Calculated properties

Q: What does r2SCAN with semicore states give for an O atom (bonded to 3 In and 1 Zn at 1.97 to 2.37 Å) in amorphous InGaZnO4 of low density (4.75 g/cm³) (defect-free, quenched sample 6) (remark: such values missed their lab check; a learned potential made the glass)?
A: The quadrupole coupling C_Q of ¹⁷O is 2.85 MHz.

Task: estimate the PBEsol result for the band of the C-H stretch of CH3 bonded to N (the higher in wavenumber of 2 such; 2 modes per cell) at the reacting site before the step NMe2* + H* → HNMe2 (earlier: HNMe2 dissociates at a bond to H) on clean Ru(0001) surface (slab model with a cell area of 1.0 nm²).
Answer: mean length of the stretching bonds 1.109 Å

Q: What does HSE06 on r2SCAN+rVV10 geometries give for polar orthorhombic (Pca21) Hf0.5Zr0.5O2 with Si on 6.25% of the cation sites (stress-free, one quasi-random Hf15Zr15Si2O64 cell, uniform polarization reversal with oxygen crossing the cation planes, through Pbcm) (remark: not checked against measurements)?
A: The switching barrier is 210.9 meV per formula unit.

Q: What does r2SCAN+rVV10//rev-vdW-DF2 give for Al(C₂H₅)Br(a) → AlBr(a) + C₂H₅(a) at the Al-terminated Al₃Ti(110) surface (remark: the same calculation in rev-vdW-DF2 missed its lab check; the top lies below the separated reactants or products)?
A: The activation barrier from the adsorbed reactant is 0.42 eV.

Q: What does PBEsol give for the band of the antisymmetric Hf-N stretch of N bonded to two C and Hf (mixed with the rock of CH3 bonded to N; 2 modes per cell) at the reacting site after the step Si-H* + Hf(NMe2)4 → Si-Hf(NMe2)3* + HNMe2 on Si₀.₅Ge₀.₅(100)-(2×1):H (one H bonded to each dimer atom) (slab model with a cell area of 1.2 nm²) (remark: not checked against measurements; one random arrangement of the alloy; the product may have lower forms; rough, from few k-points)?
A: The infrared intensity (per cell, summed over both in-plane directions) is 80 km/mol.

Q: What does r2SCAN ΔSCF on r2SCAN+rVV10 geometries give for an N atom (bonded to 2 C and Ta, and to Mo of the surface; one of 3 alike) of intact adsorbed Ta(NMe2)5 on clean Mo(110) surface (at a coverage of 0.89/nm²) (remark: not checked against measurements; partly dissociated, with a bond stretched by over 18%; at best metastable, as a reacted form is lower)?
A: The core-level N 1s binding-energy shift (relative to N bonded to 2 C and Ta in gaseous Ta(NMe2)5, 1.45, 1.45 and 2.04 Å from its heavy neighbours, after adding the adsorbate-free surface's work function) is 0.37 eV, the initial-state part of the N 1s shift (relative to N bonded to 2 C and Ta in gaseous Ta(NMe2)5, 1.45, 1.45 and 2.04 Å from its heavy neighbours, after adding the adsorbate-free surface's work function) is 2.47 eV and the final-state (screening) part of the N 1s shift (relative to N bonded to 2 C and Ta in gaseous Ta(NMe2)5, 1.45, 1.45 and 2.04 Å from its heavy neighbours, after adding the adsorbate-free surface's work function) is -2.10 eV.

Task: estimate the PBEsol at r2SCAN's lattice result for boron substituting for silicon paired with magnesium substituting for silicon (B_Si–Mg_Si) in α-quartz SiO₂ (P3₂21) (charge -1, C1 symmetry, local vibrational mode: the 2nd highest of 4) (remark: its lab check passed, but had no case like this).
Answer: harmonic wavenumber 1347 cm-1

Q: What does r2SCAN give for the Σ13 (510)[001] symmetric tilt grain boundary in diamond-cubic C (remark: not checked against measurements; a lower structure may exist; the cut leaves faces that lie above the crystal's plain ones)?
A: The work of separation is 8.09 J/m².